Computed values

ordered PtCoSi$_{0.5}$Ge$_{0.5}$ [P4mm], Ni$_{\mathrm{Co}}$ defect, 25% Ni; r²SCAN+rVV10 (remark: doubtful); total magnetization of the cell: 0.124 Bohr magnetons; largest local magnetic moment (spin contribution): 0.059 Bohr magnetons
TiSn2S2Se4 [Cm]; rVV10; a-axis lattice constant: 13.63 Å; lattice parameter b: 11.31 Å; unit-cell edge length c: 9.023 Å
Nb2VCN2 [Pm]; GGA-PBEsol; density of states N(E) averaged over approximately E$_{F}$ ± 0.4 eV: 0.492 states/eV per atom
Co2NiAl [I-4m2], (100) surface, 7.3 Å film; LDA; work function φ: 5.04 eV
Ca2HgBr6 [C2/m], sheet, 4 layers; HSE06+D3(BJ) (remark: doubtful); hole effective mass m$_{h}$* harmonically averaged over directions: 0.916 m_e
Al$_{7}$As$_{2}$Sb$_{5}$ [P1]; HSEsol; calculated largest spacing between adjacent energy levels near the Fermi level: 0.985 eV; calculated ε(lowest unoccupied) − ε(highest occupied): 0.985 eV
ordered In$_{0.375}$Ga$_{0.625}$Se$_{0.5}$S$_{0.5}$ [P1], v$_{\mathrm{Se}}^{×}$ defect (site 1 of 4), 32-atom cell, from the pure elements; HSE06+D3(BJ) (remark: doubtful: it includes the strain energy of another functional's geometry); formation energy E$_{f}$: 2.52 eV
ordered YOBr$_{0.5}$I$_{0.5}$ [P4mm]; r²SCAN+D3(BJ); calculated min. direct gap: 4.263 eV
HfZrIr2Sb2 [P-42m]; PET-OMat-S (machine-learned potential); mean atomic volume: 21.8 A^3/atom
RbBr2Cl [Cm], (010) surface, 10.2 Å film; HSE06; EA: 3.98 eV
Ga4NP3 [P3m1], (11-20) surface, 5.5 Å film; r²SCAN; mean distance to the closest neighbouring atom: 2.160 Å; vertical distance between the film's topmost and bottommost nuclei: 4.264 Å; minimum interatomic distance: 1.852 Å
CuGe$_{2}$Mg$_{2}$Ni, (010) thin film, about 12 Å thick ({001} on the underlying tetragonal axes); GGA-PBEsol; calculated band gap: 0.00 eV
TiW6 [R-3m], Sc substituting for Ti, 1 in 4; GGA-PBEsol; substitution energy E$_{sub}$: 1.11 eV
WVS3Se [P3m1], neutral Se interstitial, 36-atom cell, from the pure elements; GAM (remark: doubtful: it includes the strain energy of another functional's geometry); formation energy E$_{f}$: 2.59 eV
AlPtTh(10$\bar{1}$0) surface [P$\bar{6}$2m], 6.2 Å film; r²SCAN; work function φ: 2.83 eV
GaGeMn$_{2}$ [I4mm]; GGA-PBEsol; bulk elastic modulus: 168 GPa
Pd$_{3}$Sc$_{2}$Sn$_{2}$ [R3m], v$_{\mathrm{Sc}}^{×}$ defect (11-fold site), 28-atom cell, from the pure elements; r²SCAN; formation energy E$_{f}$: 3.15 eV
Rb2Mo3As3 [P-6m2], Cs substituting for Rb (site 1 of 2), 1 in 8; r²SCAN+D3(BJ)-ATM; substitution energy E$_{sub}$: -0.09 eV
Ir$_{3}$Nb [R$\bar{3}$m]; HSE06; density of states N(E) averaged over approximately E$_{F}$ ± 0.4 eV: 0.264 states/eV per atom; G$_{H}$: 244.7 GPa; Hill Young's modulus E$_{H}$: 597.6 GPa; C11: 710.8 GPa; C12: 197.4 GPa; C13: 164.4 GPa
F$_{6}$MoNb [P4/mmm]; GGA-PBEsol (remark: doubtful); magnetic moment per atom: 0.12 Bohr magnetons per atom
AgInTe2 [I-42d]; r²SCANh; calculated largest spacing between adjacent energy levels near the Fermi level: 1.085 eV; calculated ε(lowest unoccupied) − ε(highest occupied): 1.085 eV [measured: band gap 0.96 eV (chalcopyrite)]
Co2AgCu [R3m], (11-20) surface, 3.9 Å film; EAM (force field); surface energy γ: 1.65 J/m^2
Cs$_{2}$I$_{6}$Th(0001) surface [P$\bar{3}$m1], 20.5 Å film; HSE06; mean distance to the closest neighbouring atom: 3.292 Å; vertical distance between the film's topmost and bottommost nuclei: 17.74 Å; minimum interatomic distance: 3.051 Å
Ca$_{3}$GaIn$_{2}$Mg$_{3}$(10$\bar{1}$0) surface [P$\bar{6}$2m], 20.6 Å film; r²SCAN+D3(BJ)-ATM (remark: doubtful); density of states N(E) averaged over approximately E$_{F}$ ± 0.2 eV: 0.534 states/eV per atom
InPd$_{2}$Sr [P6$_{3}$/mmc]; PET-OMat-S (machine-learned potential); formation enthalpy: -0.65 eV per atom
WTi2VC4 [R3m], (11-20) surface, 4.5 Å film; r²SCAN; density of states N(E) averaged over approximately E$_{F}$ ± 0.2 eV: 0.521 states/eV per atom
CrB-type BNb(100) surface, 9.8 Å film; HSE06; work function φ: 3.95 eV [measured: BNb (Cmcm): work function 3.61 eV (298 K)]
ordered W$_{0.5}$Mo$_{0.5}$S$_{0.5}$Se$_{1.5}$ [P2$_{1}$/m], two-dimensional structure, 2 layers; HISS (remark: doubtful); conduction-band effective mass: 0.78 m_e
Se$_{4}$Ti$_{3}$(010) surface [C2/m], 3.5 Å film; r²SCAN; work function φ: 4.63 eV
O$_{2}$SrTl$_{2}$ [R$\bar{3}$m], two-dimensional structure, 2 layers; HISS; ionization potential: 5.76 eV
Cd$_{2}$MgSSeTe [C2/c]; r²SCAN; mean atomic volume: 23.3 A^3/atom
PoBiBr [P3m1], sheet, 1 layer; rVV10; calculated min. direct gap: 1.279 eV